Simulation summary

the reactant complex of the gas-phase reaction MoOF4 + C6H5OH → MoO(OC6H5)F3 + HF, singlet; second reactant: a molecular model of a phenolic hydroxyl; surface modeled: an oxidised carbon mask, or a resist; PBE0-D3(BJ)//ωB97X-D3(BJ) (remark: not checked against measurements); H(298 K) − ΣH(free reactants, 298 K): -52.5 kJ/mol
the reactant complex of the gas-phase reaction HfI4 + SiH(OSiH3)3 → HfHI3 + SiI(OSiH3)3, singlet; second reactant: a molecular model of a hydride; surface modeled: silica; PW6B95-D3(BJ)//ωB97X-D3(BJ) (remark: not checked against measurements); H(298 K) − ΣH(free reactants, 298 K): -49.6 kJ/mol